Simulation summary

1. Cs2NaTbCl6 [Fm-3m]: r²SCAN+rVV10 cesium 5p occupation number per atom 6.0, mean energy of the filled cesium 5p states measured from the valence band edge -5.81 eV, terbium 5d occupation number per atom 1.7, chlorine 3p occupation number per atom 5.6, mean energy of the filled chlorine 3p states measured from the valence band edge -0.97 eV
2. F₅LiTe [Cc, no. 9]: r2SCAN meta-GGA tellurium 5s occupation number per atom 1.6, mean energy of the filled tellurium 5s states measured from the valence band edge -7.16 eV, tellurium 5p occupation number per atom 1.5, mean energy of the filled tellurium 5p states measured from the valence band edge -4.31 eV, fluorine 2p occupation number per atom 5.6, mean energy of the filled fluorine 2p states measured from the valence band edge -2.79 eV
3. Cu₃GaZn [Cmcm, no. 63]: r2SCAN meta-GGA gallium 4p occupation number per atom 3.0, normalized first moment of the occupied Ga 4p projected density of states about E_F -3.67 eV
4. GaMgNO [Pca2₁, no. 29]: r2SCAN meta-GGA gallium 4s occupation number per atom 0.7, mean energy of the filled gallium 4s states measured from the valence band edge -6.68 eV, gallium 4p occupation number per atom 1.0, mean energy of the filled gallium 4p states measured from the valence band edge -3.60 eV, oxygen 2p occupation number per atom 5.3, mean energy of the filled oxygen 2p states measured from the valence band edge -3.22 eV
5. La2AgGa2 [C2/m]: r2SCAN meta-GGA lanthanum 5d occupation number per atom 2.1, normalized first moment of the occupied La 5d projected density of states about E_F -1.78 eV, lanthanum 4f occupation number per atom 0.1, normalized first moment of the occupied La 4f projected density of states about E_F -1.19 eV, silver 4d occupation number per atom 9.7, normalized first moment of the occupied Ag 4d projected density of states about E_F -5.10 eV
6. Cs₂F₆V [Immm, no. 71]: r²SCAN+U cesium 5p occupation number per atom 6.0, mean energy of the filled cesium 5p states measured from the valence band edge -6.70 eV, vanadium 3d occupation number per atom 2.7, mean energy of the filled vanadium 3d states measured from the valence band edge -4.13 eV, fluorine 2p occupation number per atom 5.6, mean energy of the filled fluorine 2p states measured from the valence band edge -3.96 eV
7. Au₂Cu₆Ga [C2/m, no. 12]: r2SCAN meta-GGA copper 3d occupation number per atom 9.8, normalized first moment of the occupied Cu 3d projected density of states about E_F -2.96 eV, gold 5d occupation number per atom 9.7, normalized first moment of the occupied Au 5d projected density of states about E_F -5.04 eV, gallium 4s occupation number per atom 1.4, normalized first moment of the occupied Ga 4s projected density of states about E_F -7.09 eV
8. La₂PdSi [Amm2, no. 38]: r2SCAN meta-GGA silicon 3p occupation number per atom 3.0, normalized first moment of the occupied Si 3p projected density of states about E_F -1.91 eV
9. AsKO₈V₂ [C2/m, no. 12]: r2SCAN meta-GGA potassium 3p occupation number per atom 6.0, mean energy of the filled potassium 3p states measured from the valence band edge -10.73 eV, vanadium 3d occupation number per atom 3.0, mean energy of the filled vanadium 3d states measured from the valence band edge -3.06 eV, arsenic 4s occupation number per atom 0.6, mean energy of the filled arsenic 4s states measured from the valence band edge -9.38 eV
10. KAgMnBr5 [C2/c]: r²SCAN+U+rVV10 potassium 3p occupation number per atom 6.0, normalized first moment of the occupied K 3p projected density of states about E_F -12.43 eV, silver 4d occupation number per atom 9.7, normalized first moment of the occupied Ag 4d projected density of states about E_F -3.27 eV, manganese 3d occupation number per atom 5.2, normalized first moment of the occupied Mn 3d projected density of states about E_F -3.27 eV
11. MoNi9In2 [P4/mmm]: r2SCAN meta-GGA indium 5p occupation number per atom 2.5, normalized first moment of the occupied In 5p projected density of states about E_F -4.13 eV
12. RaCuFeCmO₅ [P4mm, no. 99]: r²SCAN+U number of electrons in occupied 5f states per curium atom 7.1, centroid of the occupied Cm 5f PDOS (VBM set to zero) -1.33 eV, oxygen 2p occupation number per atom 5.1, mean energy of the filled oxygen 2p states measured from the valence band edge -3.11 eV